TbZn (100)/Zr2Se (010), fit 3 by r2SCAN+rVV10 => interfacial work of separation 2.66 J m-2, shortest film–substrate distance 2.49 Å, ΔΦ (TbZn relative to Zr2Se) 0.550 eV
HoRh (100)/SiB3 (010) by r2SCAN+rVV10 (remark: this method failed a lab check: work of separation) => interfacial work of separation 3.92 J m-2